Simulation summary

Formula; Case; Method; Remark; Result
H interstitial near where pseudomorphic In₀.₅Ga₀.₅As meets the (001) face of InP; 7.0 Å into the InP from interface 1, bonded to 1 P at charge +1, bonded to 1 In at charge -1; HISS; "one site in one model; one charge is only metastable; its depth differs with its charge; the same calculation in HSE06 missed its lab check"; "E(+1/0) − E_V, with E_V of In₀.₅Ga₀.₅As 1.39 eV; E(+1/-1) − E_V, with E_V of In₀.₅Ga₀.₅As 1.04 eV"
arsenic on the gallium site near the Al₂O₃/In₀.₅Ga₀.₅As(110) interface; 0.9 Å into the In0.5Ga0.5As from interface 2, the lower (110) face of In0.5Ga0.5As against Al2O3, at a site bonded to 3 As + 1 O; DFT-r2SCAN; "one site in one model; one charge is only metastable; includes a wider rearrangement of the stack; not converged with the cell's size; the same calculation in HSE06 missed its lab check"; E(0/-1) − E_V, with E_V of In₀.₅Ga₀.₅As 0.38 eV